* In2S3 [R-3c]: DFT (LDA) ΔE relative to I41/amd 0.03 meV per atom
* InGa2Al3N6 [Cm]: PBE0@PBE computed band gap E$_{g}$ 3.79 eV
* zincblende aluminum monophosphide, +3.6% uniaxial strain along [110]: GW (G₀W₀@PBE) computed band gap E$_{g}$ 2.10 eV [experiment: unstrained AlP (sphalerite, F-43m): band gap = 2.5 eV (298 K)]
* cubic HfN (hafnium(III) nitride) [Fm$\bar{3}$m, No. 225], at 9 GPa: AM05 computed band gap E$_{g}$ 0.00 eV [experiment: HfN (Fm-3m) at ambient pressure: band gap = 0 eV (a metal, no gap)]
* tetragonal Y$_{8}$O$_{8}$STe$_{3}$ [P4/mmm, No. 123], at 4 GPa: DFT-PBEsol relative volume change -4.130 %
* tetragonal cesium thallium iron fluoride (CsTl$_{2}$FeF$_{5}$) [P4/mbm, No. 127]: PBE+U cell parameter a 7.588 Å, c-axis length 6.715 Å
* triclinic ordered Hf$_{0.25}$Zr$_{0.75}$Se$_{2}$ [P1, No. 1]: DFT-r2SCAN V/N 23.7 Å³/atom
* MgZn3Fe8O16 [P-4m2]: PBE+U V/N 11.1 Å³/atom
* CaC2-type barium dioxide, +2% uniaxial strain along [100], other dimensions held: optB88-vdW direction-averaged hole mass m$_{h}$ (harmonic mean) 2.996 m₀, strain energy per atom 2.949 meV per atom, uniaxial stress σ (positive in tension) 2.569 GPa
* trigonal Hg$_{3}$S$_{2}$Se [P3m1, No. 156]: B3LYP computed band gap E$_{g}$ 0.00 eV
* ZrPtSi2 [Pmc21], +1% uniaxial strain along [010]: DFT-PBEsol electronic density of states near the Fermi level (within about 0.2 eV) 0.493 states/eV per atom, strain energy per atom 0.900 meV per atom, uniaxial stress σ (positive in tension) 1.958 GPa
* trigonal PdMnAsCl [P3m1, No. 156], at 4 GPa: MACE-MPA-0 (machine-learned potential) V/N 17.5 Å³/atom